First-principles data

formula, symmetry, system, experimental value, functional, remark, CBM effective mass [m_e]
Si₂CN₄, Aea2, (010) in-plane biaxial strain of -3%, -, WC, -, 0.90
ilmenite AgSbO3, R-3, -, -, DFT-r2SCAN, -, 0.25
AuCs₅O₂Te, P4/mmm, -, -, DFT-r2SCAN, doubtful, 1.03
Ga₄B₂N₄AsP, Cm, -, -, DFT (LDA), doubtful, 0.22
OsO₂F₄, P6₁, (0001) in-plane biaxial strain of +0.5%, -, HSE06+D3(BJ), -, 4.57
Ge₂HCl₅, P2₁/c, -, -, rVV10, -, 1.22
MgLa2SiO6, R-3, -, -, DFT-HSE06, -, 0.70
SiO₂, Cc, "+3% shear, axes [010] and [001]", "SiO2 (amorphous): electron mass = 0.5 m_e (film, tunnelling effective mass, thermally grown thin oxide, Fowler-Nordheim tunnelling)", DFT-PBEsol, -, 0.56
ordered PbS₀.₂₅Se₀.₅Te₀.₂₅, P2/m, -, -, DFT-r2SCAN, doubtful, 0.16
AgK₅O₂Po, P4/mmm, -, -, WC, -, 0.41
InB₂N₃, P6₃/m, -, -, DFT-HSE06, -, 0.31
Al6Si5, R-3c, at 20 GPa, -, DFT-HSE06, -, 0.20
BiBaLiICl₅, P1, -, -, DFT-PBEsol, -, 0.72
C6H9N3S2, P21, at 1.5 GPa, -, rVV10, -, 1.98
monoclinic Ga₂S₃, Cc, -, -, GLLB-SC, -, 0.30
CdBaSeTe, R3m, -, -, TASK, -, 0.22
C₆H₆BrN, P2₁/m, P = 1.5 GPa, -, DFT (LDA), doubtful, 2.85
AuNa₂K₃O₂Te, P4̄m2, (001) in-plane biaxial strain of -2%, -, DFT-HSE06, -, 1.00
Ag₂BaSiTe₃Se, Cmm2, -, -, DFT-r2SCAN, -, 0.23
MgCu₂Cl₄, Aem2, P = 2 GPa, -, GFN1-xTB (tight binding), -, 0.64
Ag2Al2S3Te, C2, +0.8% uniaxial strain along [001], -, MS-PBEl, -, 0.22
Ag₃AsS₄, Pmn2₁, "+6.75% shear, axes [100] and [010]", -, DFT-PBEsol, -, 0.08
Sn2CdO3, Pmn21, on the lattice of Sn2MgO3, -, rev-vdW-DF2, -, 0.31
HfSeCl₂, R3m, -, -, DFT-r2SCAN, -, 0.61
C₇H₆ClN₃O₄S₂, P1, "+1.5% biaxial strain in (001), no Poisson relaxation", -, HSE06+D3, doubtful, 5.58
C₁₆H₁₀ZnN₄O₂, P1̄, P = 2 GPa, -, r2SCAN+D3(BJ), doubtful, 6.38
CSe₂, P4₂/mnm, -, -, TASK, doubtful, 1.49
C₄H₅N₃O₅, P1̄, -, -, DFT (LDA), -, 4.94
AlBaGeH, P3m1, +1.5% uniaxial strain parallel to [0001], -, DFT-PBEsol, -, 0.25
C₁₂H₈AgN₅O₃, C2, P = 4 GPa, -, r2SCAN+D3(BJ), -, 1.78
Tl₂CaSe₂O₈, R3̄m, -, -, vdW-DF-cx, -, 1.05
CsGeO₆Cl, P312, +0.8% uniaxial strain parallel to [112̄0], -, mBEEF, -, 0.75